Calculated properties

a mean-field microkinetic model on RPBE//rev-vdW-DF2 (worse than guessing on published processes) gives an AB-type thermal ALD process (A = TiCl4, B = SiH3Cl) for TiSi2 on Si-terminated TiSi2(111) in the C54 structure (doses: 10 Pa for 2 s then 100 Pa for 10 s, with 5 s purges) (remark: this model missed its lab check; some by-products' volatility is assumed; saturation is unsure, as dense layers rebuild the surface; no growth of TiSi2; that may be false, as this functional puts deposition too far uphill) a net per-cycle Si growth at 100 °C of 0.00 atoms/nm², a net per-cycle Ti growth at 100 °C of 0.00 atoms/nm², a net per-cycle Si growth at 200 °C of 0.00 atoms/nm², a net per-cycle Ti growth at 200 °C of 0.00 atoms/nm², a net per-cycle Si growth at 300 °C of 0.00 atoms/nm² and a net per-cycle Ti growth at 300 °C of 0.00 atoms/nm².
a mean-field microkinetic model on RPBE//rev-vdW-DF2 (worse than guessing on published processes) predicts that W(CO)6/SiH3CH3 thermal ALD of WSi2 (W(CO)6 dosed first) on Si-terminated t-WSi2(112) (t = tetragonal) (doses: 10 Pa for 2 s then 100 Pa for 10 s, with 5 s purges) (remark: this model missed its lab check; growth from the precursor alone may be false; the model has no sink for the precursor's carbon, so any that stays limits growth; saturation is unsure, as dense layers rebuild the surface; no growth of WSi2, with solid C favoured; that may be false, as this functional puts deposition too far uphill) has a net per-cycle Si growth at 300 °C of 0.00 atoms/nm², a net per-cycle W growth at 300 °C of 0.00 atoms/nm², a net per-cycle Si growth at 400 °C of 0.00 atoms/nm² and a net per-cycle W growth at 400 °C of 0.00 atoms/nm².